Simulation summary

CePbBa₂O₆ [P2₁/c, no. 14] was studied in r2SCAN meta-GGA, where its net magnetization equals 0.0 μ_B/atom.

Within r²SCAN+rVV10, Ba7Ag8C32 [Pmmm] is found to have a net magnetization of 0.0 μ_B/atom.

BiTeO₃I [P2₁/c, no. 14] was studied in HSE06 hybrid DFT, where its net magnetization equals 0.0 μ_B/atom.

Zr₁₀Cu₄Lu₅N₂₀ [C2/m, no. 12] was studied in r2SCAN meta-GGA (remark: the magnetic order is undecided), where its net magnetization equals 0.0 μ_B/atom.

TiHf₅C₆ [C2/m, no. 12] was studied in r2SCAN meta-GGA, where its net magnetization equals 0.0 μ_B/atom.

Within r²SCAN+U, Mg6V2O9 [P-31m] (remark: the magnetic order is undecided) is found to have a net magnetization of 0.2 μ_B/atom.

Ti2TaNbC4 [P2/c] was studied in r2SCAN meta-GGA, where its net magnetization equals 0.0 μ_B/atom.

Within r²SCAN+U, orthopyroxene-type MnGeO₃ is found to have a net magnetization of 0.0 μ_B/atom.

Within r²SCAN+rVV10, In2Se5 [P212121] is found to have a net magnetization of 0.0 μ_B/atom.

Within r2SCAN meta-GGA, post-titanite CaGe₂O₅ is found to have a net magnetization of 0.0 μ_B/atom.

Ga₇MnZnAg₇O₈S₈ [P1, no. 1] was studied in r2SCAN meta-GGA, where its net magnetization equals 0.0 μ_B/atom.

Within r2SCAN meta-GGA, Nb₅BaKO₉ [P4mm, no. 99] is found to have a net magnetization of 0.0 μ_B/atom.